r2SCAN+SOC predicts that the (100) BaAg₂AlSe₄ surface (I222, orthorhombic) (film thickness 10.4 Å) (remark: doubtful: a label or description may not fit the structure that was computed) has an electronic DOS in a window of about ±0.2 eV centered on the Fermi energy of 0.422 states/eV per atom.